ThSi2-type YSi2 (I41/amd), +1.5% uniaxial strain along [100]
functional: DFT (r2SCAN)
lowest Γ-point phonon frequency excluding acoustic modes (imaginary reported as negative): 105.5 cm⁻¹